Calculated properties

Within r2SCAN meta-GGA, NaBiS2 (Cmmm) (remark: doubtful: it includes the strain energy of another functional's geometry) is found to have an energy relative to the Fdd2 order of -9.071 meV/atom.